Computed values

Crystal  System  expt.  Method  Computed minimum vertical band gap [eV]
t-zirconium dioxide  (100) face, t_film = 9.0 Å  ZrO2 (tetragonal, P42/nmc): smallest direct gap = 5.87 eV (film, nanostructure, 5 nm layers in Al2O3 nanolaminate, Al2O3 absorption subtracted, optical transmission and reflection)  PBE0@PBE  5.707